{"formula": "Ni₂PtFe", "sg": "No. 22", "xc": "HISS", "density of states within about 0.4 eV of the Fermi level [states/eV per atom]": 0.316, "spin polarisation near the Fermi level [%]": -38.70, "largest spin moment on one atom [μB]": 3.620}
{"formula": "NbTaSc₆O₂", "sg": "No. 225", "xc": "optB88-vdW", "density of states within about 0.4 eV of the Fermi level [states/eV per atom]": 1.091, "highest zone-centre vibration of the computed cell [cm⁻¹]": 411.8}